Computed values

1. Ca2BiI in P3m1: PET-OMat-S+D3(BJ) (machine-learned potential) elastic constant C11 40.15 GPa, elastic constant C12 15.87 GPa, elastic constant C13 16.97 GPa, elastic constant C33 47.45 GPa, elastic constant C44 -3.04 GPa